Q: What does r²SCAN+rVV10 give for Ta(NMe2)5 adsorbed on bare Cu2O(111) (adsorbed as the whole molecule, 0.81 per square nanometre)?
A: The largest change in C-N bond length on adsorption is 0.041 Å.